Simulation summary

compound; space group; system; method; remark; result
Ta2Nb2CN3; P-6m2, no. 187; (0001) biaxial strain, ε = +0.8%; SevenNet-l3i5 (machine-learned potential); -; "energy relative to the unstrained cell 1.415 meV/atom; mean in-plane stress, positive in tension 2.404 GPa"
Cs3Cl2Br; Immm, no. 71; -3.6% strain applied along the [100] axis; PET-MAD-S 1.6 (machine-learned potential); -; "energy relative to the unstrained cell 1.998 meV/atom; uniaxial stress, positive in tension -0.384 GPa"
Ba2HfZrO6; P4/mmm, no. 123; +4.5% strain applied along the [100] axis; PET-OMat-S (machine-learned potential); -; "energy relative to the unstrained cell 20.89 meV/atom; uniaxial stress, positive in tension 9.819 GPa"
NaLaTi2O6; I-42m; +2.4% biaxial strain in the (001) plane; DFT (PBEsol); -; "energy relative to the unstrained cell 12.28 meV/atom; mean in-plane stress, positive in tension 7.250 GPa"
SiO2; I4/mmm, no. 139; -3% [100] uniaxial strain, lateral dimensions fixed; DFT (r2SCAN); -; "energy relative to the unstrained cell 3.829 meV/atom; uniaxial stress, positive in tension -1.458 GPa"
cubic BaTiO3; -; (001) biaxial strain, ε = +1%; DFT (LDA); -; "energy relative to the unstrained cell 2.734 meV/atom; mean in-plane stress, positive in tension 3.636 GPa"
sinoite (Si2N2O); -; (010) biaxial strain, ε = +2.4%; DFT (PBEsol); -; "energy relative to the unstrained cell 14.13 meV/atom; mean in-plane stress, positive in tension 8.077 GPa"
BaCaTi2O6; P4/mmm, no. 123; under biaxial strain of +4.5% in the (110) plane, other dimensions fixed; MACE-MPA-0 (machine-learned potential); -; "energy relative to the unstrained cell 58.49 meV/atom; mean in-plane stress, positive in tension 14.90 GPa"
scheelite-type NaO4I; I41/a; +3% biaxial strain in the (001) plane, other dimensions held; DFT (PBE); -; "energy relative to the unstrained cell 3.676 meV/atom; mean in-plane stress, positive in tension 1.482 GPa"
Cd10SSe9; Cm, no. 8; strained +1.5% in shear between [010] and [100]; Stillinger-Weber (force field); -; "energy relative to the unstrained cell 0.692 meV/atom; shear stress 0.505 GPa"
SnSiO4; Cmmm, no. 65; (001) biaxial strain, ε = +1%; rigid-ion Morse (force field); -; "energy relative to the unstrained cell 2.992 meV/atom; mean in-plane stress, positive in tension 4.695 GPa"
FeNiSi2; P21, no. 4; (001) biaxial strain, ε = -1.5%; DFT (LDA); -; "energy relative to the unstrained cell 6.565 meV/atom; mean in-plane stress, positive in tension -6.821 GPa"
Mn2FeCo; P4/mmm, no. 123; +2% [001] uniaxial strain, lateral dimensions fixed; SCAN; doubtful: it includes the strain energy of another functional's geometry; energy relative to the unstrained cell -12.57 meV/atom
Ti2Si3C5; P3m1, no. 156; +0.5% strain applied along the [0001] axis; DFT (r2SCAN); doubtful: it includes the strain energy of another functional's geometry; energy relative to the unstrained cell -0.115 meV/atom
WS2; -; sheet, +1.5% uniaxial strain along a shortest lattice vector; DFT (PBE); -; "energy relative to the unstrained cell 2.574 meV/atom; uniaxial stress, positive in tension 1.936 N/m"
HfZrGe2O8; P2, no. 3; (100) biaxial strain, ε = -0.5%; PET-MAD-S 1.6 (machine-learned potential); -; "energy relative to the unstrained cell 0.401 meV/atom; mean in-plane stress, positive in tension -1.084 GPa"
GeSi2; Cm, no. 8; -1% strain applied along the [010] axis; DFT (PBEsol); -; "energy relative to the unstrained cell 0.978 meV/atom; uniaxial stress, positive in tension -1.519 GPa"
Cu2InAlTe4; I-4, no. 82; +2.4% strain applied along the [110] axis; PET-OMAD-S (machine-learned potential); -; "energy relative to the unstrained cell 2.783 meV/atom; uniaxial stress, positive in tension 1.315 GPa"
CdZnF4; -; sheet, +2.4% uniaxial strain along a shortest lattice vector; DFT (PBEsol); -; "energy relative to the unstrained cell 1.980 meV/atom; uniaxial stress, positive in tension 0.937 N/m"
CoNi3Si8; Cmmm, no. 65; +4.5% [010] uniaxial strain, lateral dimensions fixed; DFT (PBEsol); doubtful; energy relative to the unstrained cell 16.83 meV/atom
CuPt-ordered InGaSb2; R3m; +1.5% biaxial strain in the (0001) plane, other dimensions held; DFT (PBEsol); -; "energy relative to the unstrained cell 4.546 meV/atom; mean in-plane stress, positive in tension 1.537 GPa"
TaNb2P3; Cm, no. 8; strained +3% in shear between [001] and [010]; PET-OMat-S (machine-learned potential); -; "energy relative to the unstrained cell 8.197 meV/atom; shear stress 5.364 GPa"
Mg2SO; P4/mmm, no. 123; (001) biaxial strain, ε = +1%; PET-MAD-S 1.6+D3(BJ) (machine-learned potential); -; "energy relative to the unstrained cell 1.850 meV/atom; mean in-plane stress, positive in tension 2.148 GPa"
Ta2O5; Pmmn, no. 59; -2.25% strain applied along the [010] axis; PET-OMAD-S (machine-learned potential); doubtful; "energy relative to the unstrained cell 5.336 meV/atom; uniaxial stress, positive in tension -5.324 GPa"
Cs2Sn2Br3I3; Cmmm, no. 65; -1% strain applied along the [100] axis; DFT (PBEsol); -; "energy relative to the unstrained cell 0.612 meV/atom; uniaxial stress, positive in tension -0.471 GPa"
InS; -; sheet, -1.2% uniaxial strain along a shortest lattice vector; CHGNet 0.3.0 (machine-learned potential); -; "energy relative to the unstrained cell 0.312 meV/atom; uniaxial stress, positive in tension -0.210 N/m"
beta-ZrNI; -; (0001) biaxial strain, ε = -0.5%; MACE-MPA-0+D3(BJ) (machine-learned potential); -; "energy relative to the unstrained cell 0.722 meV/atom; mean in-plane stress, positive in tension -1.129 GPa"
Mg3SeTe2; Imm2; +2.25% biaxial strain in the (010) plane; CHGNet 0.3.0 (machine-learned potential); -; "energy relative to the unstrained cell 3.774 meV/atom; mean in-plane stress, positive in tension 0.880 GPa"
Ag2CuSn; Pmn21, no. 31; (001) biaxial strain, ε = -1.5%; PET-MAD-S 1.6 (machine-learned potential); -; "energy relative to the unstrained cell 2.228 meV/atom; mean in-plane stress, positive in tension -1.378 GPa"
Sc3InGa2N6; P3m1; -3.6% biaxial strain in the (0001) plane, other dimensions held; DFT (r2SCAN); doubtful: two programs disagree under PBEsol; energy relative to the unstrained cell 53.00 meV/atom
Co5PdNi4; P3m1; -1.5% biaxial strain in the (0001) plane; EAM (force field); -; "energy relative to the unstrained cell 5.924 meV/atom; mean in-plane stress, positive in tension -5.717 GPa"
wurtzite CdSe; -; +1.5% strain applied along the [0001] axis; MACE-MPA-0 (machine-learned potential); -; "energy relative to the unstrained cell 1.140 meV/atom; uniaxial stress, positive in tension 0.810 GPa"